DFT results

We ran PBE+rVV10L on B2 W₀.₅Mo₀.₅ (remark: doubtful: it includes the strain energy of another functional's geometry) and found that its energy per atom referenced to the Cmmm atomic arrangement is -8.123 meV/atom. When the Ta-Mo compound TaMo [I4₁/amd] is calculated with TPSS (remark: doubtful: it includes the strain energy of another functional's geometry), the energy per atom referenced to the Cmmm atomic arrangement is 6.381 meV/atom. We ran GGA-PBE on SnGe₂SiO₈ [Immm] (remark: doubtful: it includes the strain energy of another functional's geometry) and found that its energy per atom referenced to the Cmmm atomic arrangement is 11.99 meV/atom. We ran AM05 on the Nb-W compound NbW [R-3m] (remark: doubtful: it includes the strain energy of another functional's geometry) and found that its energy per atom referenced to the Cmmm atomic arrangement is 2.050 meV/atom.